First-principles data

Nb1 O4 Zr1 [P4/mmm]; r²SCAN; ΔEf: -3.10 eV/atom
C1 N2 Nb1 W2 [Pm]; GGA-PBE; ΔEf: -0.40 eV/atom